## GaMn2Ti (P4/mmm, No. 123), titanium 2p core state, reference: titanium, in space group 194
DFT (r2SCAN) results
chemical shift of the core level: -0.33 eV
final-state contribution to the core-level shift: 0.41 eV

## Ti5Te4 (I4/m), Ti 2p core level, reference: titanium, in space group 194
DFT (r2SCAN) results
chemical shift of the core level: -0.32 eV
final-state contribution to the core-level shift: -0.16 eV

## CoPt3 (Pm-3m), Pt 4f core level, reference: platinum, in space group 225
DFT (r2SCAN) results
chemical shift of the core level: 0.37 eV
core-level shift in the initial-state approximation: 0.09 eV

## Au4Ti (I4/m, No. 87), titanium 2p core state, reference: titanium, in space group 194
DFT (r2SCAN) results
chemical shift of the core level: 0.26 eV
final-state contribution to the core-level shift: -0.98 eV

## γ-O5Ti3 (C2/c, No. 15), titanium 2p core state, reference: titanium, in space group 194
DFT (r2SCAN) results
chemical shift of the core level: 0.80 eV
final-state contribution to the core-level shift: -0.99 eV

## In5Ti2 (P4/mbm, No. 127), titanium 2p core state, reference: titanium, in space group 194
DFT (r2SCAN) results
chemical shift of the core level: 0.15 eV
final-state contribution to the core-level shift: -0.23 eV